Crystal & Space group & Case & Functional & Remark & DOS near EF (about ±0.4 eV) [states/eV per atom] \\
\hline
Mg4YCu2 & R-3m & neutral Y vacancy, 28-atom cell & r2SCAN+SOC & - & 0.437 \\
Sn2Si3 & No. 8 & neutral silicon-site vacancy (site 2 of 6), 30-atom cell & HSE06 & doubtful: a label or description may not fit the structure that was computed & 0.128 \\
TaC & No. 194 & - & PBEsol & - & 0.421 \\
Cu3AsSe4 & Pmn21 & neutral Cu-on-As antisite, 32-atom cell & HSE06 & - & 0.305 \\